Simulation summary

Task: estimate the r²SCAN+rVV10 result for KGaO<sub>2</sub> (Pna2<sub>1</sub>) (remark: doubtful).
Answer: hole mass (harmonic mean over directions) 3.370 m_e

Task: estimate the DFT-PBEsol result for CuAgCoBr4 (I-4).
Answer: hole mass (harmonic mean over directions) 1.427 m_e, shear modulus (Hill average) 7.38 GPa, Young's modulus (Hill average) 19.50 GPa, highest zone-centre vibration of the computed cell 239.8 cm⁻¹, largest spin moment on one atom 2.281 μB and energy of mixing from Cu2CoBr4 and Ag2CoBr4 in the I-42m structure -0.600 meV/atom

Q: What does DFT-r2SCAN give for AlGa<sub>3</sub>CO<sub>4</sub> (Cc)?
A: The hole mass (harmonic mean over directions) is 1.089 m_e, the highest zone-centre vibration of the computed cell is 844.0 cm⁻¹ and the energy of mixing from Al4CO4 and Ga4CO4 in the Cmc21 structure is 4.291 meV/atom.

Task: estimate the AK13 result for BaCaBiF (P4/nmm) (remark: doubtful).
Answer: hole mass (harmonic mean over directions) 1.440 m_e

Task: estimate the DFT-r2SCAN result for GaAl<sub>4</sub>P<sub>5</sub> (Imm2).
Answer: hole mass (harmonic mean over directions) 0.337 m_e

Q: What does SCAN+rVV10 give for Ag<sub>2</sub>SiSTe<sub>2</sub> (Cmc2<sub>1</sub>)?
A: The hole mass (harmonic mean over directions) is 0.672 m_e.

Q: What does DFT-PBEsol give for half-Heusler TiIrSb?
A: The hole mass (harmonic mean over directions) is 0.574 m_e, the shear modulus (Hill average) is 67.04 GPa, the Young's modulus (Hill average) is 178.1 GPa, the elastic constant C11 is 252.4 GPa and the elastic constant C12 is 133.1 GPa.

Q: What does DFT-r2SCAN give for YVSe<sub>4</sub> (I4<sub>1</sub>/a)?
A: The hole mass (harmonic mean over directions) is 1.131 m_e.

Task: estimate the DFT-r2SCAN result for Sc4Se3O4 (Amm2).
Answer: hole mass (harmonic mean over directions) 0.084 m_e

Task: estimate the r²SCAN+rVV10 result for TlSnI3 (R-3).
Answer: hole mass (harmonic mean over directions) 0.420 m_e, shear modulus (Hill average) 1.58 GPa, Young's modulus (Hill average) 4.60 GPa, elastic constant C11 15.99 GPa and elastic constant C12 14.77 GPa

Task: estimate the TPSS result for Pb3GeO6 (R-3).
Answer: hole mass (harmonic mean over directions) 1.051 m_e

Task: estimate the rMGGAC result for MgCd<sub>3</sub>S<sub>2</sub>Te<sub>2</sub> (Fmm2).
Answer: hole mass (harmonic mean over directions) 0.442 m_e

Q: What does DFT-PBEsol give for Ca<sub>2</sub>In<sub>4</sub>S<sub>5</sub>O<sub>3</sub> (Cm)?
A: The hole mass (harmonic mean over directions) is 0.709 m_e, the shear modulus (Hill average) is 30.82 GPa, the Young's modulus (Hill average) is 81.40 GPa, the highest zone-centre vibration of the computed cell is 471.2 cm⁻¹, the Poisson's ratio (Hill average) is 0.320 and the longitudinal speed of sound in a polycrystal is 5.015 km/s.

Task: estimate the BEEF-vdW result for KLaS<sub>2</sub> (P6<sub>3</sub>/mmc).
Answer: hole mass (harmonic mean over directions) 1.685 m_e, shear modulus (Hill average) 21.36 GPa, Young's modulus (Hill average) 53.75 GPa, elastic constant C11 75.99 GPa and elastic constant C12 25.07 GPa

Task: estimate the DFT-r2SCAN result for InAlO<sub>3</sub> (Pmn2<sub>1</sub>) (remark: doubtful).
Answer: hole mass (harmonic mean over directions) 2.893 m_e

Task: estimate the r²SCAN+SOC result for Al<sub>3</sub>NP<sub>2</sub> (C222).
Answer: hole mass (harmonic mean over directions) 0.516 m_e

Q: What does SCAN+rVV10 give for Be<sub>2</sub>Si<sub>2</sub>Bi<sub>3</sub>Sb (C2)?
A: The hole mass (harmonic mean over directions) is 0.118 m_e and the energy of mixing from BeSiSb2 and BeSiBi2 in the I-42d structure is 1.115 meV/atom.

Task: estimate the MGGAC result for Al<sub>7</sub>As<sub>3</sub>Sb<sub>4</sub> (R3m).
Answer: hole mass (harmonic mean over directions) 0.370 m_e

Task: estimate the DFT-PBEsol result for Cd<sub>2</sub>SnSiN<sub>4</sub> (I-4).
Answer: hole mass (harmonic mean over directions) 0.988 m_e, shear modulus (Hill average) 65.19 GPa, Young's modulus (Hill average) 171.6 GPa, elastic constant C11 220.5 GPa and elastic constant C12 122.1 GPa

Task: estimate the DFT-PBEsol result for half-Heusler HfRhAs (F-43m).
Answer: hole mass (harmonic mean over directions) 0.233 m_e, shear modulus (Hill average) 60.75 GPa, Young's modulus (Hill average) 162.5 GPa, elastic constant C11 228.4 GPa and elastic constant C12 136.0 GPa

Q: What does HISS give for RbCdIrBrCl<sub>5</sub> (P1) (remark: doubtful)?
A: The hole mass (harmonic mean over directions) is 2.587 m_e.

Q: What does DFT-PBEsol give for KHI<sub>2</sub> (I4/mcm)?
A: The hole mass (harmonic mean over directions) is 0.697 m_e, the shear modulus (Hill average) is 5.69 GPa, the Young's modulus (Hill average) is 14.50 GPa, the elastic constant C11 is 22.21 GPa and the elastic constant C12 is 11.63 GPa.

Q: What does DFT-PBEsol give for Al<sub>5</sub>PAs<sub>3</sub>Sb (Imm2) (remark: doubtful)?
A: The hole mass (harmonic mean over directions) is 0.259 m_e.

Q: What does DFT-r2SCAN give for AlPS2Se2 (C2) (remark: doubtful)?
A: The hole mass (harmonic mean over directions) is 1.225 m_e.